MnThSi (#62) by SCAN → E_f -0.52 eV atom⁻¹